r2SCAN meta-GGA run on (001)-oriented CaCo₂Si₂ surface (space group I4/mmm), alternative termination, non-spin-polarized finished: surface energy = 1.4 J m-2
r2SCAN meta-GGA run on (100)-oriented Y₂Ag surface (space group Pnma) finished: surface energy = 1.2 J m-2
DFT (PBE) run on (10-11)-oriented BaPt surface (space group P-6m2) (remark: may be polar) finished: surface energy = 0.5 J m-2
r²SCAN+rVV10 run on (112)-oriented ThPtGe₃ surface (space group I4mm) finished: surface energy = 0.9 J m-2
r2SCAN meta-GGA run on (11-22)-oriented ThBe₂ surface (space group P6/mmm) finished: surface energy = 1.5 J m-2
DFT (PBE) run on CePa2 (space group P6/mmm), (11-20) surface finished: surface energy = 1.1 J m-2
r²SCAN+rVV10 run on (10-2)-oriented BiSCl surface (space group P2₁/m) finished: surface energy = 0.2 J m-2
r²SCAN+rVV10 run on (110)-oriented K₂PdTe₂ surface (space group Immm) finished: surface energy = 0.3 J m-2
DFT (PBE) run on Th2Sn (space group I4/mcm), (101) surface finished: surface energy = 1.1 J m-2
DFT (PBE) run on (100)-oriented WPt surface (space group Pmma) finished: surface energy = 2.4 J m-2
DFT (PBE) run on (110)-oriented SrSi2-type BaSi₂ surface finished: surface energy = 0.7 J m-2
r2SCAN meta-GGA run on YRhSb (space group Pnma), (101) surface finished: surface energy = 1.1 J m-2